Calculations on an O atom (bonded to 3 In and 1 Ga; 2.37 Å from the defect) at an O vacancy (charge +2; the missing O was bonded to 2 In and 1 Ga; nearest metals In at 2.4 Å, Ga at 2.5 Å, In at 2.6 Å, Ga at 3.2 Å and In at 3.4 Å) in low-density non-crystalline InGaZnO4 (mass density 5.24 g/cm³) with HSE06 on r²SCAN geometries (remark: such values missed their lab check; a learned potential made the glass) yield a quadrupole coupling C_Q of ¹⁷O of 0.76 MHz. Calculations on the etch step (*O)Si(CH3)3 + HF(g) → (*O)SiF(CH3)2 + CH4(g) (HF replacing CH3) on SiO2(101) (α-cristobalite) with a trimethylsilyl (TMS) coverage of 2.4 nm⁻², bound through O, and an OH coverage of 2.4 nm⁻² (periodic surface cell, 1.63 nm² in area) with transition-state theory on rev-vdW-DF2//r²SCAN+rVV10 (remark: r2SCAN+rVV10 missed its lab check on barriers) yield a log10 of the rate of crossing the barrier in s⁻¹ (from the gas at 1 Torr, per free site, 25 °C) of -17.9, a log10 of the rate of crossing the barrier in s⁻¹ (from the gas at 1 Torr, per free site, 250 °C) of -9.2, a log10 of the rate of crossing the barrier in s⁻¹ (from the gas at 1 Torr, per free site, 600 °C) of -4.5, a log10 of the rate constant of crossing the barrier in s⁻¹ (from the adsorbed state, 25 °C) of -13.3, a log10 of the rate constant of crossing the barrier in s⁻¹ (from the adsorbed state, 250 °C) of -2.5 and a log10 of the rate constant of crossing the barrier in s⁻¹ (from the adsorbed state, 600 °C) of 3.2.